First-principles data

According to the Bethe-Salpeter equation (on r2SCAN's bands), LiInF4 in Pbcn has a lowest singlet exciton binding energy from the Bethe–Salpeter equation of 1.290 eV, an energy separation from S<sub>1</sub> to the first bright excitonic state of 0.000 meV, an energy spacing from the lowest singlet exciton (S<sub>1</sub>) to the first nondark one of 0.000 meV, a total oscillator strength f<sub>tot</sub> of the first bright exciton of 0.16 per nm³, a lowest bright exciton oscillator strength for optimally polarised light of 0.5 per nm³ and an energy of the lowest singlet exciton relative to the lowest triplet of 163.6 meV. At the the Bethe-Salpeter equation (on r2SCAN's bands) level, CsAs4O6Br in P6/mmm shows a lowest singlet exciton binding energy from the Bethe–Salpeter equation of 0.764 eV, an energy separation from S<sub>1</sub> to the first bright excitonic state of 0.000 meV, an energy spacing from the lowest singlet exciton (S<sub>1</sub>) to the first nondark one of 0.000 meV, a total oscillator strength f<sub>tot</sub> of the first bright exciton of 6.07 per nm³, a lowest bright exciton oscillator strength for optimally polarised light of 9.1 per nm³ and an energy of the lowest singlet exciton relative to the lowest triplet of 446.6 meV. According to the Bethe-Salpeter equation (on r2SCAN's bands), CsRbH<sub>2</sub>Br<sub>4</sub> in C2/m, No. 12 has a lowest singlet exciton binding energy from the Bethe–Salpeter equation of 1.365 eV, an energy separation from S<sub>1</sub> to the first bright excitonic state of 0.000 meV, an energy spacing from the lowest singlet exciton (S<sub>1</sub>) to the first nondark one of 0.000 meV, a total oscillator strength f<sub>tot</sub> of the first bright exciton of 9.98 per nm³, a lowest bright exciton oscillator strength for optimally polarised light of 29.9 per nm³ and an energy of the lowest singlet exciton relative to the lowest triplet of 961.7 meV. At the the Bethe-Salpeter equation (on r2SCAN's bands) level, KNa4Cl5 in I4/m shows a lowest singlet exciton binding energy from the Bethe–Salpeter equation of 1.026 eV, an energy separation from S<sub>1</sub> to the first bright excitonic state of 0.000 meV, an energy spacing from the lowest singlet exciton (S<sub>1</sub>) to the first nondark one of 0.000 meV, a total oscillator strength f<sub>tot</sub> of the first bright exciton of 4.08 per nm³, a lowest bright exciton oscillator strength for optimally polarised light of 12.2 per nm³ and an energy of the lowest singlet exciton relative to the lowest triplet of 138.4 meV.